DFT results

At the evGW@r2SCAN level, Sr₂MgPbTe₄ (space group P2/m) shows a calculated band gap of 2.91 eV.